According to r²SCAN, Ru at the Ir/α-Al2O3 coincidence phase boundary, (111) plane of Ir against the Al-terminated (0001) plane of α-Al2O3 (solute at the most open of the Ir sites, 0.77 nm² of interface per solute, matching 3:1 surface unit cells, rotated 30°, Al2O3 at -1.1% and -1.1% strain) (remark: not checked against measurements; an idealized interface, with no sites tried inside the Al2O3; the cell's two interfaces act on each other across the thin layer) has an energy of the segregated solute minus that of the solute on a substitutional site in bulk Ir of 0.15 eV.
At the PBEsol level, fcc Ir Σ11 (113)[1-10] symmetric tilt grain boundary containing Hf solute (solute concentration at the boundary of 1 atom/0.86 nm²) (remark: the same calculation in r2SCAN missed its lab check) shows a minimum segregation energy over all sites, relative to a substitutional site in bulk Ir (negative if bound) of -0.34 eV.
At the r²SCAN level, Ru at the Ir(111)/TiN(111) coincidence interface with N-terminated TiN (areal solute density 1/1.02 nm⁻², commensurate 16:13 surface cells, θ = 13.9°, ε(TiN) = 0.8%, 0.8%) (remark: not checked against measurements; an idealized interface, with no sites tried inside the TiN) shows a minimum segregation energy over all sites, relative to a substitutional site in bulk Ir (negative if bound) of -0.08 eV.
According to r²SCAN, Si at the coincidence interface of Ir(111) with N-terminated wurtzite AlN(000-1) (substituting on the most open Ir site, one solute atom per 0.77 nm², matched at 4:3 surface cells, rotated by 30°, AlN strained by 1% and 1%) (remark: not checked against measurements; an idealized interface, with no sites tried inside the AlN) has an energy of the segregated solute minus that of the solute on a substitutional site in bulk Ir of -1.16 eV.
At the PBEsol level, Ge at the coincidence interface of Ir(111) with O-terminated α-quartz SiO2(0001) (one solute atom per 0.83 nm², matched at 13:4 surface cells, rotated by 13.9°, SiO2 strained by -0.4% and -0.4%) (remark: not checked against measurements; an idealized interface, with no sites tried inside the SiO2; the partner has distorted; may depend strongly on the coverage) shows a minimum segregation energy over all sites, relative to a substitutional site in bulk Ir (negative if bound) of -1.76 eV.